Computed values

compound, space group, system, theory, result
monoclinic zirconium tantalum niobium nitride Zr₂TaNbN₄, Cm, "superlattice, 1/1 stacking", r²SCAN, mean distance from Ta to its 6 nearest neighbours 2.215 Å; mean distance from Nb to its 6 nearest neighbours 2.234 Å
Na2TaNbO6, Pmm2, 1 + 1 superlattice, r²SCAN, mean distance from Ta to its 6 nearest neighbours 1.983 Å